{"formula": "α-quartz SiO₂", "sg": "P3₂21", "case": "As(O), net spin 0 μB at charge +3 and 1 μB at charge +2", "xc": "DFT (r2SCAN)", "remark": "it has rearranged away from the named sites; an unsure charge correction; a lower state was found; this method missed its lab check", "E(2+/3+) - E_VBM [eV]": 0.33, "E_CBM - E(2+/3+) [eV]": 6.28}
{"formula": "low-density amorphous InGaZnO₄ (4.75 g/cm³)", "case": "In atom (bonded to 4 O; 3.81 Å from the defect) at interstitial H (charge +1; as a hydroxyl; nearest metals Ga at 2.4 Å, In at 2.7 Å, Zn at 2.9 Å, In at 2.9 Å and Zn at 3.2 Å)", "xc": "DFT (r2SCAN)", "remark": "not checked against measurements; a learned potential made the glass; without the cell's charged background, about 0.2 eV higher per unit of positive charge; with the core hole its sign may differ", "In 1s binding energy shift in the initial-state approximation, relative to the In mean in the pristine film [eV]": 0.47, "initial-state chemical shift of the In 1s XPS binding energy from the same atom's defect-free value [eV]": 0.08}
{"formula": "the gas-phase dissociative electron attachment e⁻ + Ge(O)Me → GeO⁻ + CH3", "xc": "r2SCAN-D4//ωB97X-D3(BJ)", "remark": "not checked against measurements", "minimum energy thermochemically required for the reaction at 0 K [eV]": 0.23}
{"formula": "amorphous HfO₂ surface bearing 6.7 OH groups per nm²", "case": "reaction C2F3O2* + H* → CF3COOH at a full inhibitor layer of CF3COOH (bound by CF3COOH + OH* → C2O2F3* + H2O; 4.2 per nm²), 1.19 nm² cell", "xc": "rev-vdW-DF2//r2SCAN+rVV10", "remark": "r2SCAN+rVV10 missed its lab check on layers' densities and losses; one patch of a glass that a learned potential made", "activation barrier [eV]": 1.47, "ΔE_r (gaseous product desorbed) [eV]": 1.40}
{"formula": "reaction [Ru(C₂O₄)(H₂O)₄]⁺(aq) ⇌ [Ru(C₂O₄)(OH)(H₂O)₃](aq) + H⁺(aq)", "case": "ligand, in any protonation state: oxalate", "xc": "r2SCAN-D4/SMD//B3LYP-D4 with 12 explicit outer waters", "remark": "the same calculation in ωB97M-V/SMD missed its lab check; the method's mean absolute error on like measurements is 2.6 log units", "pK_a at 25 °C": 2.8}
{"formula": "the reaction Ru(tmm)(CO)3* → Ru(tmm)(CO)2* + CO* on Ru(0001) precovered with 7.5 NH per nm²", "case": "1.59 nm² cell, tmm: trimethylenemethane", "xc": "RPBE//rev-vdW-DF2", "remark": "the barrier may be too high, as the path starts above the reactants' lowest state; an earlier saddle may be higher; the reactant is unbound in this method, so this means little", "barrier height from the adsorbed reactant to the transition state [eV]": 0.54}
{"formula": "a free-standing (112) film of 8 cation layers cut from tetragonal (P42/nmc) ZrO2", "case": "indexed on a 3.6 × 3.6 × 5.2 Å cell, with 3 × (O replaced by NH) on each face per 37 Å² cell", "xc": "r2SCAN+rVV10", "remark": "the same calculation in HSE06 missed its lab check; sensitive to the arrangement of H; the k-mesh can miss a band edge", "ionisation energy I from bulk E_v (mean of top and bottom faces) [eV]": 5.57}
{"formula": "alpha-Al₂O₃", "case": "Zr(Al), in its lowest form at each charge", "xc": "hybrid DFT (HSE06)", "remark": "the supercell may bias an open shell's anisotropy; not checked against measurements", "defect level E(0/-1) − E_v, hydrostatic strain with ΔV/V₀ = -1.5% [eV]": 7.445, "defect level E(0/-1) − E_v, hydrostatic strain with ΔV/V₀ = +1.5% [eV]": 7.323, "(0/-1) charge transition level above the VBM at -2% biaxial strain in the (001) plane [eV]": 7.452, "(0/-1) charge transition level above the VBM at +2% biaxial strain in the (001) plane [eV]": 7.103, "(0/-1) charge transition level above the VBM at -1% strain under uniaxial stress along [100], most favorable defect orientation [eV]": 7.403, "(0/-1) charge transition level above the VBM at +1% strain under uniaxial stress along [100], most favorable defect orientation [eV]": 7.338}